Simulation summary

At the r²SCAN+rVV10 level, K2Pb(OH)6 (space group R-3, No. 148) shows a magnetic moment of 0.00 μB per atom. At the r²SCAN level, the (110) facet of Be2SiS2Br4 (space group Ibam, No. 72) shows a surface energy of 0.03 J/m^2. At the r²SCAN level, Rh2Hf3O9 (space group C2/c, No. 15) shows a shear modulus of 86 GPa and an E of 225 GPa. According to r²SCAN+rVV10, TaI2Cl2 (space group Immm, No. 71) has a theoretical density of 5.57 g/cm³, an energy relative to competing phases of -15 meV/atom and a cohesion energy of 3.89 eV atom⁻¹.